Formula  Space group  Case  Method  Remark  Result
rhombohedral Ga1 In4 N5  R3m  -  PBEsol  -  shear modulus (Hill average) 56.90 GPa; Young's modulus (Hill average) 150.5 GPa; elastic constant C11 231.7 GPa; elastic constant C12 99.80 GPa; elastic constant C13 85.46 GPa; elastic constant C33 271.4 GPa
rhombohedral Al1 Rh1 S6 Sc2  R-3  -  PET-OMat-S (machine-learned potential)  -  elastic Debye temperature 369.5 K
cubic C3 Y4  I-43d  -  SCAN  doubtful: it includes the strain energy of another functional's geometry  energy of formation -0.44 eV per atom
orthorhombic Co1 Zn1 Zr1  Cmcm  -  r2SCAN+rVV10  -  density of states within about 0.2 eV of the Fermi level 0.541 states/eV per atom
rhombohedral Au1 Ga2 La1  R-3m  +3% biaxial strain in the (0001) plane, other dimensions held  r2SCAN  -  density of states within about 0.2 eV of the Fermi level 0.416 states/eV per atom; mean Fermi velocity 6.164 10⁵ m/s; energy relative to the unstrained cell 25.79 meV/atom; mean in-plane stress, positive in tension 5.818 GPa
tetragonal I5 Rb2 S1 Ta1  I4mm  -  rSCAN  doubtful: it includes the strain energy of another functional's geometry  energy of formation -1.27 eV per atom
monoclinic As4 Nb1 Se4 Ta3  Pm  -  PBEsol  -  density of states within about 0.4 eV of the Fermi level 0.526 states/eV per atom; shear modulus (Hill average) 55.21 GPa; Young's modulus (Hill average) 144.7 GPa; Poisson's ratio (Hill average) 0.311; longitudinal speed of sound in a polycrystal 4.675 km/s; transverse speed of sound in a polycrystal 2.450 km/s
FeIr3  P4/mmm  +2.25% biaxial strain in the (001) plane  PET-OMat-S (machine-learned potential)  -  highest zone-centre vibration of the computed cell 212.2 cm⁻¹; energy relative to the unstrained cell 16.52 meV/atom; mean in-plane stress, positive in tension 8.309 GPa
rhombohedral Al7 As2 P5  R3m  -  PET-OMat-S (machine-learned potential)  -  lowest optical phonon at the zone centre (negative if imaginary) 49.27 cm⁻¹; mean lattice thermal conductivity at 300 K 41.43 W/(m K); lattice thermal conductivity across the c axis at 300 K 49.75 W/(m K); lattice thermal conductivity along the c axis at 300 K 24.78 W/(m K); mean lattice thermal conductivity at 300 K with a single isotope of each element 41.43 W/(m K)
chalcopyrite silver indium telluride  -  -  PET-OMat-S (machine-learned potential)  -  lowest optical phonon at the zone centre (negative if imaginary) 27.30 cm⁻¹
cubic C1 Cd1 Sc3  Pm-3m  -  MACE-MPA-0 (machine-learned potential)  -  lowest optical phonon at the zone centre (negative if imaginary) 123.8 cm⁻¹
monoclinic Ga2 O7 Si2  C2/m  -  PBEsol+D3(BJ)  doubtful: it includes the strain energy of another functional's geometry  energy of formation -2.44 eV per atom
Mg3Cd4S5Se2  R3m  on the lattice of Mg3Zn4S5Se2  MACE-MPA-0 (machine-learned potential)  -  lowest optical phonon at the zone centre (negative if imaginary) 12.13 cm⁻¹
rhombohedral As1 B5 P1 Sb3  R3m  -  HSE06  -  computed smallest direct gap 1.784 eV
tetragonal Ga1 Sb3 Zr2  P-4m2  -  HSE06  -  volume 22.2 Å³ per atom
trigonal Al2 Ga1 Pd2  P-3m1  -  HSE06  -  density of states within about 0.2 eV of the Fermi level 0.210 states/eV per atom
MgTaAu2  Pmmm  on the lattice of MgTaIr2  MS-B86bl  -  computed band gap 0.00 eV
cubic Ba3 In1 O1  Pm-3m  -  LDA  -  bulk modulus 41 GPa
rhombohedral C6 Hf1 Si5  R3  -  r2SCAN  -  volume 11.1 Å³ per atom
SrBaO4  C2/m  -  PBEsol+D3(BJ)  -  mean electron mass 0.59 electron masses
Ca4AgAs  P2/m  -  r2SCAN+D3(BJ)  -  density of states within about 0.2 eV of the Fermi level 0.510 states/eV per atom; shear modulus (Hill average) 9.82 GPa; Young's modulus (Hill average) 25.91 GPa; Poisson's ratio (Hill average) 0.320
Cu2AlInW4O16  C2  -  LDA  doubtful: it includes the strain energy of another functional's geometry  energy of formation -2.27 eV per atom
trigonal Au1 Sb1 Sn1  P3m1  at 6 GPa  PBEsol  -  density of states within about 0.2 eV of the Fermi level 0.405 states/eV per atom; mean Fermi velocity 11.80 10⁵ m/s
tetragonal B1 Ca1 Li1 N2  I-4m2  -  PET-OMAD-S (machine-learned potential)  -  bulk modulus 61 GPa